Calculated properties

VNb4O12 (space group P1), Mo substituting for Nb (site 2 of 4), 1 in 8 by r2SCAN+D3(BJ)-ATM → substitution energy 3.2 eV
InSiTe3 (space group P-31m), tin-for-indium substitution (Sn_In), 1/6 substitution by PET-MAD-S 1.6+D3(BJ) (machine-learned potential) → substitution energy 0.5 eV
SrCu3O4 (space group Pm-3n), gallium-for-copper substitution (Ga_Cu), 1/12 substitution by HSE06 → substitution energy -2.4 eV
GeBi2Te4 (space group R-3m), zirconium-for-bismuth substitution (Zr_Bi), 1/8 substitution by rev-vdW-DF2 (remark: doubtful: it includes the strain energy of another functional's geometry) → substitution energy -1.0 eV
D022 tantalum trialuminide (space group I4/mmm), palladium-for-tantalum substitution (Pd_Ta), 1/9 substitution by PBEsol → substitution energy 0.2 eV
Ruddlesden–Popper Ba3Sn2O7, niobium-for-tin substitution (Nb_Sn), 1/4 substitution by PBEsol → substitution energy -2.8 eV
Sr4GaSi3 (space group Pmm2), tin-for-gallium substitution (Sn_Ga), 1/4 substitution by HSE06 → substitution energy -0.3 eV
post-titanite CaGe2O5, vanadium-for-germanium substitution (6-fold site), 1/8 substitution by r2SCAN → substitution energy -2.5 eV
CaYPt4Sn2 (space group P-6m2), gold-for-platinum substitution (Au_Pt) (next to 3 Ca, 4 Pt, 3 Sn and 1 Y), 1/16 substitution by r2SCAN+SOC → substitution energy 0.3 eV
Sr3CuPtO6 (space group C2/c), chromium-for-platinum substitution (Cr_Pt), 1/4 substitution by PBEsol (remark: not the ground state) → substitution energy -3.5 eV
MgPbSn2Te4 (space group P2/m), antimony-for-lead substitution (Sb_Pb), 1/4 substitution by r2SCAN → substitution energy 1.3 eV
In2Ga3P2Sb3 (space group Cm), Cd substituting for In (next to 2 P and 2 Sb), 1 in 6 by HSE06 (remark: doubtful: it includes the strain energy of another functional's geometry) → substitution energy 0.7 eV
Ga3PAsSb (space group Pmn21), Pb substituting for Ga (next to 1 As, 2 P and 1 Sb), 1 in 12 by r2SCAN (remark: doubtful) → substitution energy 1.6 eV
MgRh2PtB (space group P4/mmm), phosphorus-for-boron substitution (P_B), 1/8 substitution by HSE06 → substitution energy 0.2 eV
CsCl-type IrAl, cobalt-for-aluminum substitution (Co_Al), 1/16 substitution by r2SCAN+rVV10 → substitution energy 1.8 eV
BaPd3Ge (space group Imma), gold-for-palladium substitution (Au_Pd) (site 2 of 2), 1/18 substitution by HSE06 → substitution energy 0.5 eV
In3PAsSb (space group Pm), silicon-for-arsenic substitution (Si_As) (site 1 of 2), 1/4 substitution by r2SCAN → substitution energy 1.5 eV
NbWAl10 (space group P312), Hg substituting for Al (site 2 of 5), 1 in 40 by PET-OMat-S (machine-learned potential) → substitution energy 1.8 eV
Cu2Al3 (space group P-3m1), zirconium-for-aluminum substitution (Zr_Al) (6-fold site), 1/27 substitution by PBEsol (remark: doubtful) → substitution energy 1.0 eV
AlB2-type magnesium diboride, sulfur-for-boron substitution (S_B), 1/48 substitution by HSE06 → substitution energy -0.5 eV
Ta2N (ditantalum nitride) (space group P-31m), tungsten-for-tantalum substitution (W_Ta), 1/18 substitution by AM05 (remark: doubtful: it includes the strain energy of another functional's geometry) → substitution energy 1.3 eV
InS (space group Pnnm), Al substituting for S, 1 in 16 by LDA (remark: doubtful: it includes the strain energy of another functional's geometry) → substitution energy 2.0 eV
CsLiMgS2 (space group C2/m), bromine-for-sulfur substitution (Br_S) (5-fold site), 1/12 substitution by PBEsol+D3(BJ) (remark: doubtful: it includes the strain energy of another functional's geometry) → substitution energy 1.6 eV
MoAlB4 (space group Immm), C substituting for B, 1 in 16 by r2SCAN → substitution energy 1.6 eV